Calculated properties

PBE0-D3(BJ)//ωB97X-D3(BJ) predicts that the gas-phase dissociative ionization e⁻ + SiH2(OMe)2 → SiH2(OMe) + OCH3⁺ (rearranged) + 2 e⁻ (remark: not checked against measurements) has a thermodynamic threshold (T = 0 K) of 12.09 eV.
r2SCAN gives a Zn atom (bonded to 4 O; 3.08 Å from the defect) at an O vacancy holding two H (charge +2; as one H on metal and a hydroxyl; the missing O was bonded to 2 In, 1 Ga and 1 Zn; nearest metals Ga at 1.9 Å, In at 2.2 Å, In at 2.6 Å, Zn at 2.6 Å and Zn at 3.5 Å) in low-density amorphous structure of InGaZnO4 at 4.75 grams per cubic centimetre (remark: such values missed their lab check; a learned potential made the glass) a ⁶⁷Zn NMR quadrupolar coupling parameter C_Q of 26.0 MHz and an EFG asymmetry parameter η of 0.65.
a mean-field microkinetic model on optB88-vdW//rev-vdW-DF2 (worse than guessing on published processes) gives Mo3Si-on-Mo3Si(110) thermal ALD (Si-terminated starting surface, Mo(CO)6 pulse then Si2H6 pulse) (doses: 10 Pa for 2 s then 100 Pa for 10 s, with 5 s purges) (remark: this model missed its lab check; growth from the precursor alone may be false; the model has no sink for the precursor's carbon, so any that stays limits growth; no growth of Mo3Si; that may be false, as this functional puts deposition too far uphill) a net Mo loading per cycle at T = 100 °C of 0.00 atoms/nm², a net Si loading per cycle at T = 100 °C of 0.00 atoms/nm², a net Mo loading per cycle at T = 200 °C of 0.0052 atoms/nm², a net Si loading per cycle at T = 200 °C of 0.010 atoms/nm², a net Mo loading per cycle at T = 300 °C of 0.018 atoms/nm² and a net Si loading per cycle at T = 300 °C of 0.035 atoms/nm².
ωB97M-V/SMD//B3LYP-D4 predicts that the aqueous cleavage of the Ge-H bond of GeH(GeH3)2-H (a cluster model of germanium) by OH⁻ (no further explicit waters, etchant at 1 mol/L, direct path with no adduct) (remark: this method missed its lab check; no saddle was found, so a constrained structure stands in for it; with so few waters the separated reactants lie too high, so the etchant seems too reactive) has an electronic energy of the first transition state relative to the separated reactants (Ge-O forms and Ge-H breaks) of 54.8 kJ/mol.
detailed balance with unit sticking on RPBE//rev-vdW-DF2 gives a SiCl2 surface species on tetragonal MoSi2(110) with Mo and Si in the outermost layer (remark: the same calculation in rev-vdW-DF2 missed its lab check on binding energies) a log10 of the desorption rate constant in s⁻¹ at 200 °C of -0.5, a log10 of the desorption rate constant in s⁻¹ at 300 °C of 2.5 and a log10 of the desorption rate constant in s⁻¹ at 400 °C of 4.5.
HSE06-D3(BJ)//r²SCAN+rVV10 predicts that the reaction BH2* + H* → BH* + H2(g) (elimination from an adsorbed fragment; the group's H leaves with the other site's H) at two neighbouring rebonded atoms at a step's foot (Si-BH2 and Si-H) on H-covered Si(001)-(2×1) with rebonded SB step edges, apart from the reacting sites (4.73 nm² surface cell) (remark: not checked against measurements; the initial surface has a lower form; the surface rearranged as it relaxed) has an E_rxn to the isolated products, best site sampled of 0.97 eV.
DD-r²SCAN predicts that tungsten at the zirconium position in monoclinic ZrO2 (space group P2_1/c, no. 14) (most stable geometry for each charge state) (remark: the supercell may bias an open shell's anisotropy; not checked against measurements) has a formation energy sensitivity to equibiaxial tensile strain in the (001) plane for the defect with charge 0, ∂E_form/∂ε of 48 meV/% and a strain derivative of the defect formation energy under uniaxial tension along [100], charge state 0 of 8 meV/%.
PBEsol (partly with r²SCAN force constants) + T-matrix and Boltzmann transport gives Y on Ga's site in zinc-blende GaP (space group F-43m) (neutral, 1e20 defects/cm³) (remark: the same calculation in r2SCAN missed its lab check; from a small supercell, whose images affect the defect strongly) a LTC at 300 K with the defect modelled solely by its mass difference ΔM of 83.5 W m-1 K-1 and a lattice thermal conductivity at 300 K with defect scattering from force-constant changes only of 31.2 W m-1 K-1.
PBEsol gives B-doped Σ13 (510)[001] symmetric tilt grain boundary in bcc Mo (solute concentration at the boundary of 1 atom/0.76 nm²) (remark: only its sign in r2SCAN was checked against measurements) a solute-induced change in the work of separation per solute atom in the Rice-Wang model, lowest-energy site on either fracture surface (negative = embrittling) of 0.90 eV.
scalar-relativistic PBE0 predicts that an isolated pair of neutral C and Ag atoms (lowest electronic state found, relative to the separate atoms) (remark: not checked against measurements) has an interatomic potential energy U(r) at r = 1.6 Å of -0.072 eV and an interatomic potential energy U(r) at r = 1.8 Å of -1.444 eV.
ωB97M-V/SMD//B3LYP-D4 predicts that the aqueous cleavage of the Si-O bond of Si(OH)3-OSi(OH)3 (a cluster model of SiO2) by water (helped by H2SO4) (3 further explicit waters, etchant at 1 mol/L, its parts already together, associative path) (remark: this method missed its lab check; the change with temperature is unreliable) has an effective activation Gibbs energy at 80 °C (maximum rise above the lowest preceding minimum, reactants included) of 82.3 kJ/mol, a decadic logarithm of the Eyring–Polanyi rate per bond in s⁻¹ at 80 °C with the pre-formed etchant complex at 1 mol dm⁻³ of 0.7, an effective activation Gibbs energy at 160 °C (maximum rise above the lowest preceding minimum, reactants included) of 99.0 kJ/mol and a decadic logarithm of the Eyring–Polanyi rate per bond in s⁻¹ at 160 °C with the pre-formed etchant complex at 1 mol dm⁻³ of 1.0.
B3LYP-D4/C-PCM gives the second intermediate in the aqueous cleavage of the B-N bond of B(OH)2-NHBH2 (a cluster model of boron nitride) by HF (3 further explicit waters, etchant at 1 mol/L, associative path; at this point: adduct) a boron–nitrogen separation along the bond to the leaving group of 1.771 Å, a B-F bond length (entering group) of 1.413 Å and an angle between the newly formed bond and the leaving-group bond of 102 °.
rev-vdW-DF2 predicts that the reaction Al(CH3CH(CH2)CH3)2* + TaI5* → Al(CH3CH(CH2)CH3)2I* + TaI4* on Al-terminated Al3Ta(110) (remark: this method missed its lab check; close to its periodic image, so may depend on the cell's size; a lower minimum lies just before the saddle; the top lies below the separated reactants or products) has an energy barrier measured from the isolated adsorbed reactants of -0.19 eV.
RPBE//rev-vdW-DF2 predicts that SiH3 adsorbed on Ni/Si-terminated NiSi(111) precovered with 0.6 iPr-dad per nm² (1.54 nm² cell, iPr-dad: 1,4-diisopropyl-1,4-diazabutadiene) (remark: the same calculation in rev-vdW-DF2 missed its lab check on clean surfaces; the clean surface's cell may differ in width) has a ΔΔE_ads vs. clean surface (positive = weaker binding) of 0.00 eV.
RPBE//rev-vdW-DF2 gives CH3CH(CH2)NC(CH3)NCH(CH3)CH3 adsorbed on the Al/Ni-terminated NiAl(110) surface (remark: the same calculation in rev-vdW-DF2 missed its lab check) a formation energy w.r.t. CH4(g) + NH3(g) + H2(g) of 9.49 eV.
PBEsol ΔSCF on r²SCAN+rVV10 geometries predicts that a surface O atom (bonded to H and 2 Al, and to Ta of the adsorbate; donating 2 H bonds to O; level with the adsorbate-free surface's top heavy atom; O-Al 1.92 to 2.00 Å, O-adsorbate Ta 2.21 Å) beside the adsorbed product of the step O-H* + TaCl5 → O-TaCl4* + HCl on hydroxylated α-Al2O3(0001) (15.3 bridging OH/nm²) (surface coverage 0.73 nm⁻²) (remark: its lab check passed, but had no case like this; the product may have lower forms) has a binding energy Eb of the oxygen 1s level with respect to the vacuum level of the surface without adsorbates (calibrated to one measured line) of 536.28 eV and an O 1s CLS relative to the substrate component of 1.94 eV.
optB88-vdW//rev-vdW-DF2 predicts that bond scission in TiCl3* yielding TiCl2* + Cl* on Si-terminated TiSi(210) (axes chosen so that b < c < a) (remark: this method puts whole depositions too far uphill) has an energy of reaction with all species adsorbed separately of 0.41 eV.
r²SCAN-D4//ωB97X-D3(BJ) predicts that gaseous C2F3I (name: trifluoroiodoethylene) (remark: not checked against measurements) has an adiabatic EA of 1.15 eV and a vertical detachment energy (VDE) of the anion of 2.64 eV.
B2GP-PLYP-D3(BJ)//ωB97X-D3(BJ) predicts that dissociative electron attachment to gas-phase TiCl(NH2) forming NH2⁻ and TiCl (remark: not checked against measurements) has a thermodynamic threshold (T = 0 K) of 3.41 eV.
r²SCAN+rVV10 predicts that a cluster of 6 Rh atoms on the bare (010) surface of α-MoO3 (lowest-energy structure found, unreacted with the surface) (remark: this method missed its lab check) has an island binding energy per atom with respect to well-separated adatoms (> 0 if bound) of 0.38 eV, a formation energy per metal atom (reference: bulk metal) of 1.92 eV, an E_bind per atom, free-atom reference (positive = stable) of 3.87 eV, an E_4 + E_2 − EN (adsorbed clusters, N the total number of atoms) of 0.34 eV and an E_3 + E_3 − EN (adsorbed clusters, N the total number of atoms) of 0.77 eV.
r²SCAN-D4//ωB97X-D3(BJ) predicts that gaseous Ir(Me-amd)2 (name: bis(N,N'-dimethylacetamidinato)iridium) (remark: not checked against measurements; a ground state's spin is unsure) has an adiabatic ionisation energy of 5.64 eV.
r2SCAN predicts that layered hexagonal (held flat) AlN with In on 8.33% of the cation sites (clamped to the wurtzite phase's (0001) plane at +2% biaxial strain, one quasi-random Al44In4N48 cell) (remark: the same calculation in HSE06 missed its lab check) has a calculated VBM–CBM gap (counting any defect levels) of 3.4 eV.
optB88-vdW//r²SCAN+rVV10 predicts that the reaction O-H* + SiMe3(NMe2) → O-SiMe3* + HNMe2 (SiMe3(NMe2) = (dimethylamino)trimethylsilane) on α-cristobalite SiO2(101) slab terminated by single silanols at a coverage of 4.9 nm⁻² (1.63 nm² supercell) (remark: not checked against measurements) has an adsorbed-product state energy with respect to the isolated reactants of -1.33 eV, an energy of the separated products relative to the separated reactants of -0.96 eV and a product desorption energy of 0.36 eV.
r²SCAN-D4//ωB97X-D3(BJ) gives the product complex of the gas-phase ligand exchange MoO2(acac)2 + Si2H6 → MoH(O)2(acac) + CH3C(O)CHC(CH3)OSiH2SiH3 (singlet; acac: acetylacetonate) (remark: not checked against measurements) a relative enthalpy at 298 K (vs. separated reactants) of 49.3 kJ/mol.
transition-state theory on rev-vdW-DF2//r²SCAN+rVV10 gives the reaction O-H* + Hf(NMe2)4 → O-Hf(NMe2)3* + HNMe2 (Hf(NMe2)4 = tetrakis(dimethylamido)hafnium) at a full inhibitor layer of bis(dimethylamino)dimethylsilane (bound by SiMe2(NMe2)2 + H* → SiC4H12N* + C2H7N; 1.4 per nm²), less one molecule per cell, on Cu2O(100) with 5.6 bridging OH per 100 Å² (model for the native oxide on copper) (cell footprint 1.43 nm², gas pressure set to 10 Pa) (remark: not checked against measurements; an unconfirmed saddle; the separated products may be too high; with estimated vibrations) a log10 of the site-normalized net reaction rate in s⁻¹ at 150 °C, with competing channels neglected of 4.1, a log10 of the site-normalized net reaction rate in s⁻¹ at 250 °C, with competing channels neglected of 3.8 and a log10 of the site-normalized net reaction rate in s⁻¹ at 350 °C, with competing channels neglected of 2.6.
r2SCAN gives B at the coincidence interface of W(001) with TiN(001) (one solute atom per 0.80 nm², matched at 8:9 surface cells, rotated by 45°, TiN strained by -0.2% and -0.2%) (remark: not checked against measurements; an idealized interface, with no sites tried inside the TiN) a free surface segregation energy, bulk W interstitial site → TiN fracture surface (negative when surface-bound) of -0.73 eV.
HSE06-D3//r²SCAN+rVV10 gives SiMe3(NEt2) adsorbed on β-Si3N4(0001) with 6.0 NH2 and 6.0 NH per nm² (molecular adsorbate, areal density 0.67 nm⁻²) (remark: not checked against measurements) an adsorption energy (negative if bound) of -0.69 eV.
collision-limit rate theory on PBE0-D3(BJ)//ωB97X-D3(BJ) predicts that the oxidative addition reaction RhH(CO)3 + SiH4 → RhH2(SiH3)(CO)3 in the gas phase (remark: the same calculation in ωB97M-V missed its lab check on rates; no saddle was found, and the real rate may be far lower; may be far slower at low pressure) has a log10 of an upper limit on the rate constant (cm³ molecule⁻¹ s⁻¹) at 100 °C in the high-pressure limit of -9.4, a log10 of an upper limit on the rate constant (cm³ molecule⁻¹ s⁻¹) at 200 °C in the high-pressure limit of -9.3, a log10 of an upper limit on the rate constant (cm³ molecule⁻¹ s⁻¹) at 300 °C in the high-pressure limit of -9.3 and a log10 of an upper limit on the rate constant (cm³ molecule⁻¹ s⁻¹) at 400 °C in the high-pressure limit of -9.5.
HSE06 predicts that platinum at an interstitial site in 4H-SiC (space group P6_3mc, no. 186) (μ_tot(q = +1) = 1 μB, μ_tot(q = 0) = 0 μB) has a mass-weighted displacement ΔQ between charge states +1 and 0 of 1.93 amu^½ Å and a maximum ionic displacement between the +1 and 0 charge states of 0.16 Å.
PBEsol gives Rh(111)-supported W6 cluster (lowest in energy among the flat-lying isomers) a min. d(W–W), intracluster of 2.59 Å, a shortest interatomic distance to Rh in the surface of 2.44 Å, an overall charge state of the cluster from Bader charge analysis of 2.30 e, a net Hirshfeld spin moment of the cluster of 0.0 μ_B and a cluster–support adhesion energy, E_adh (gas-phase cluster fixed in the adsorbed geometry as reference, positive for binding) of 24.41 eV.
RPBE gives Fe lattice diffusion in face-centred cubic Cu (remark: the same calculation in r2SCAN missed its lab check) an Ea (diffusion, incl. any defect formation) of 1.76 eV.
LC-ωPBE-D3(BJ)/SMD//B3LYP-D4 predicts that the aqueous oxidation of the Ge-Si bond of GeH(GeH3)2-SiH3 (a cluster model of SiGe) by peracetic acid (3 further explicit waters, etchant at 1 mol/L, one-step oxidation) (remark: this method missed its lab check; ωB97M-V's barriers for Ge and SiGe are far above those from measured etch rates) has an effective activation Gibbs energy at 25 °C (maximum rise above the lowest preceding minimum, reactants included) of 126.0 kJ/mol and a base-10 logarithm of the per-bond Eyring rate in s⁻¹ at 25 °C and an etchant concentration of 1 mol L⁻¹ of -9.3.